Calculated properties

WFeRu6 [P4/mmm], +3.38% shear strain between [001] and [110] by PET-OMat-S (machine-learned potential) (remark: not the ground state) → energy relative to the unstrained cell 9.419 meV/atom, shear stress 6.521 GPa